Computed values

r²SCAN+rVV10 with HSE06 band edges gives a native Br interstitial in β-zirconium nitride bromide a (1−/1+) transition level above the valence band of 1.77 eV and a (1−/1+) transition level below the conduction band of 0.59 eV. HSE06 predicts that F replacing Te in Se2 Te1 Zn3 (space group Cc, no. 9) has a (1−/1+) transition level above the valence band of 1.75 eV and a (1−/1+) transition level below the conduction band of 0.52 eV. DD-RSH-CAM predicts that N on O's site in Hg2(AsO4)F (space group C2/c) (site 8f at 0.2 0.34 0.68) has a (1−/0) acceptor level above the valence band of 2.83 eV and a (1−/0) acceptor level below the conduction band of 0.92 eV. r²SCAN with HSE06 band edges gives a F monovacancy in B1 Ba2 F1 N2 (space group Pnma, no. 62) a (0/1+) donor level above the valence band of 2.25 eV, a (0/1+) donor level below the conduction band of 1.44 eV, a (1−/0) acceptor level above the valence band of 3.60 eV and a (1−/0) acceptor level below the conduction band of 0.09 eV.